We ran HSE06 hybrid DFT on monoclinic Ba2SrBiO6 (P21/c, monoclinic) and found that its magnitude of the largest O magnetic moment within atomic spheres is 0.26 μ_B.
When orthorhombic Ba4Mg (Cmme, orthorhombic) is calculated with r2SCAN meta-GGA, the mean Bader atomic volume of barium is 55.9 Å^3 and the mean Bader atomic volume of magnesium is 60.4 Å^3.
We ran r2SCAN meta-GGA on brannerite-type ThTi2O6 and found that its 6d-projected electron count per Th site in the occupied bands is 1.3, its occupied Th 6d band center relative to the valence band maximum is -2.88 eV, its 5f-projected electron count per Th site in the occupied bands is 0.6, its occupied Th 5f band center relative to the valence band maximum is -1.54 eV, its 3d-projected electron count per Ti site in the occupied bands is 1.9 and its occupied Ti 3d band center relative to the valence band maximum is -2.95 eV.
We ran r2SCAN meta-GGA on orthorhombic Ag4ZnAl (Cmmm, orthorhombic) and found that its colour parameter L* is 85, its CIELAB a* is 11, its CIELAB b* (+ yellow, − blue) is 10 and its chroma C* is 15.
When orthorhombic CuNbS3 (Pnma, orthorhombic) is calculated with r2SCAN meta-GGA, the ⟨q_Bader⟩(Cu) is 0.53 e, the ⟨q_Bader⟩(Nb) is 1.95 e and the ⟨q_Bader⟩(S) is -0.82 e.
When monoclinic CdH2P2O7 (C2/c, monoclinic) is calculated with r2SCAN + SOC, the magnitude of the valence-band spin splitting is 0.00 meV, the valence-band spin-splitting coefficient α is 0.00 eV Å, the energy separation of the spin-split conduction bands is 0.00 meV and the linear spin-splitting coefficient of the conduction band is 0.00 eV Å.
When chalcopyrite ZnSiN2 is calculated with r2SCAN + SOC, the r2SCAN+SOC band gap is 3.75 eV.
We ran r2SCAN meta-GGA on monoclinic CoPd2Al8 (C2/m, monoclinic) and found that its abs(CQ) for Pd is 65.5 MHz and its position of the highest-frequency peak in the palladium NQR spectrum is 19.1 MHz.
When CrRh2Ir (Ama2) is calculated with r2SCAN meta-GGA, the maximum ρλ over the transport axes is 14.9 ×10⁻¹⁶ Ω m².
When trigonal Sn3SeS2 (P-3m1, trigonal) is calculated with r2SCAN+rVV10, the sulfur 3p band centre (filled states only, Fermi level at zero) is -4.02 eV.
We ran r2SCAN+U on FeRh2O6 (P-31m) and found that its interband part of Im ε(ω) at a photon energy of 3 eV is 5.3 and its interband part of Im ε(ω) at a photon energy of 5 eV is 9.2.
When orthorhombic Y7Ir2S2 (Imm2, orthorhombic) is calculated with r2SCAN meta-GGA, the real part of the dielectric function at 633 nm is 1.5 and the imaginary part of the dielectric function at 633 nm is 12.
We ran r2SCAN+rVV10 on monoclinic C12H30I4N2 (C2/m, monoclinic) and found that its mean Bader atomic volume of carbon is 8.6 Å^3, its mean Bader atomic volume of hydrogen is 6.5 Å^3, its mean Bader atomic volume of nitrogen is 7.3 Å^3 and its mean Bader atomic volume of iodine is 50.7 Å^3.
When Cs2AgErCl6 (Fm-3m) is calculated with HSE06 hybrid DFT (remark: 4f levels left out), the calculated Eg (direct) is 5.87 eV.
When tetragonal Sc2CoPd (P4/mmm, tetragonal) is calculated with r2SCAN meta-GGA, the colour parameter L* is 70, the CIELAB a* is 4, the CIELAB b* (+ yellow, − blue) is -6 and the chroma C* is 8.
We ran r2SCAN meta-GGA on tetragonal ZrRuIrSn (I-4m2, tetragonal) and found that its 5s-projected electron count per Sn site in the occupied bands is 1.3, its tin 5s band centre (filled states only, Fermi level at zero) is -8.94 eV, its 5p-projected electron count per Sn site in the occupied bands is 2.7 and its tin 5p band centre (filled states only, Fermi level at zero) is -4.39 eV.